Calculated properties

DFT (r2SCAN) run on La₃Cu₂Sn₄ (No. 12) finished: electronic DOS at the Fermi energy = 0.35 per eV per atom
r2SCAN+U+rVV10 run on Li₂MnI₄ (No. 121) finished: mean atomic volume = 35 Å³/atom
DFT (r2SCAN) run on Sc₂CoIn₈ (No. 123) finished: free-carrier plasma energy without interband screening = 4.34 eV, minimum unscreened ħω_p over polarizations = 3.08 eV, lowest plasmon energy ħω_pl = 12.39 eV, localised surface plasmon Q factor (−ε1/ε2) for 633 nm light = 0.24, solar absorptance of an opaque sample = 36 %, VLT (10 nm film) = 16 %
r2SCAN+rVV10 run on RbNa₂BS₃ (No. 59) finished: average electron effective mass = 1.70 m_e
DFT (r2SCAN) run on YNi₅P₂ (No. 71) finished: average partial charge on yttrium by Bader partitioning = 1.76 e, average partial charge on nickel by Bader partitioning = -0.08 e, average partial charge on phosphorus by Bader partitioning = -0.68 e
r2SCAN shifted to the HSE06 gap run on NaCdZr₂F₁₁ (No. 12) finished: nc(589 nm) = 1.46, refractive index along the b axis at 589 nm = 1.48, refractive index at 589 nm normal to the bc plane = 1.49
DFT (r2SCAN) run on HfCuSi (No. 139) finished: average partial charge on hafnium by Bader partitioning = 1.46 e, average partial charge on copper by Bader partitioning = -0.31 e, average partial charge on silicon by Bader partitioning = -1.15 e
r2SCAN+rVV10 run on Ba₃Pd₂Sb₃ (No. 63) finished: mean atomic volume = 30 Å³/atom